First-principles data

(101) surface of α-cristobalite SiO₂ with 4.9 F/nm², ligand transfer F* + HfCl4 → Cl* + HfFCl3, which hands Cl to a top Si atom (originally bonded to 3 O and 1 F), 1.63 nm² cell / transition-state theory on r²SCAN+rVV10 (remark: this method missed its lab check on barriers; a higher saddle may lie on the way) / log10 of the rate per empty site in s⁻¹ for gas-phase reactant at 1 Torr crossing the barrier at 150 °C -7.0 / log10 of the rate per empty site in s⁻¹ for gas-phase reactant at 1 Torr crossing the barrier at 250 °C -5.7 / log10 of the rate per empty site in s⁻¹ for gas-phase reactant at 1 Torr crossing the barrier at 350 °C -4.7 / log10 of the rate coefficient in s⁻¹ for crossing the activation barrier from the adsorbed state, 150 °C 0.1 / log10 of the rate coefficient in s⁻¹ for crossing the activation barrier from the adsorbed state, 250 °C 2.3 / log10 of the rate coefficient in s⁻¹ for crossing the activation barrier from the adsorbed state, 350 °C 3.8